Calculated properties

r2SCAN+rVV10 with HSE06 band edges predicts that a Vac_Pm center in monoclinic Cs3Pr2PmS6 (space group C2/m) (under the most favorable growth conditions for the defect) (remark: further charges may be stable) has an energy of defect formation with the Fermi level at the gap centre of 3.18 eV.

r2SCAN with HSE06 band edges gives a Zr_Sr center in rhombohedral SrZr4(PO4)6 (space group R-3) an unpaired electron count at charge +2 of 0.00, an unpaired electron count at charge +1 of 1, an unpaired electron count at charge 0 of 2 and an unpaired electron count at charge -1 of 1.

r2SCAN with HSE06 band edges predicts that a Vac_F center in rhombohedral dysprosium oxyfluoride (remark: further charges may be stable) has an unpaired electron count at charge +1 of 0.00, an unpaired electron count at charge 0 of 1 and an unpaired electron count at charge -1 of 0.00.

r2SCAN meta-GGA gives a neutral Vac_Sr center in rhombohedral Sr3Sc(BO3)3 (space group R-3) (in the strontium-rich limit) an unrelaxed E_form of 10.87 eV and a change in net magnetisation of 2 μB.

r2SCAN+rVV10 gives a (001)-oriented tetragonal Ba2MnPd3Sb4 surface (space group P-4m2) (top layer Pd, then 2 Sb) a WF of 4.6 eV.

HSE06 hybrid DFT predicts that Si on As's site next to Si on B's site in cubic BAs (space group F-43m) has a total magnetic moment in charge state 0 of 0 μB.

r2SCAN with HSE06 band edges gives an O_i center in β-magnesium diphosphate (space group C2/m) (under the most favorable growth conditions for the defect) a charge-state +2 formation energy (E_F at the VB maximum) of 1.90 eV, a charge-state +1 formation energy (E_F at the VB maximum) of 2.21 eV, a charge-state 0 formation energy (E_F at the VB maximum) of 3.23 eV, a charge-state -1 formation energy (E_F at the VB maximum) of 6.08 eV and a charge-state -2 formation energy (E_F at the VB maximum) of 9.07 eV.

r2SCAN+rVV10 gives the (010) surface of La6OsI10 (space group P-1) (ending in I over I and LaI) an isotropic surface stress f (tensile positive) of 0.0 N/m.